Computed values

When ordered MgAl0.5Ga1.5S2Se2 [P1, no. 1] is calculated with DFT-HSE06, the mean electron effective mass is 0.25 m_e.
When Ga2Rh18La3Si10 [C2, no. 5] (middle dopant pair) is calculated with DFT-r2SCAN, the density of states within about 0.4 eV of the Fermi level is 0.362 states/eV per atom and the interaction energy of the pair (negative for attraction) is 0.007 eV.